With DFT (PBEsol), we obtain for rhombohedral ordered Sn0.4Si0.4Ge0.2 (#160) (-1.6% uniaxial strain along [0001]) a volume of 25.8 Å³/atom.
Calculations on rhombohedral KIrSe2 (#166) with DFT-LDA yield a volume of 21.7 Å³/atom.
With r²SCAN+D3(BJ), we obtain for monoclinic SnBrI3 (#4) (at 2 GPa) (remark: doubtful) a volume of 37.6 Å³/atom.
Calculations on trigonal GaAl3N3As (#156) with BEEF-vdW yield a volume of 13.6 Å³/atom.
With DFT (PBEsol), we obtain for orthorhombic MgGePN (#24) a volume of 16.0 Å³/atom.
With DFT (PBEsol), we obtain for monoclinic Ba4Zn2Bi3P (#8) a volume of 34.2 Å³/atom.
With PET-MAD-S 1.6 (machine-learned potential), we obtain for tetragonal FrCsAt2 (#123) (-1.6% biaxial strain in the (001) plane) a volume of 57.3 Å³/atom.
With SCAN, we obtain for cubic SrPbFeNbO6 (#216) (remark: not the ground state) a volume of 12.6 Å³/atom.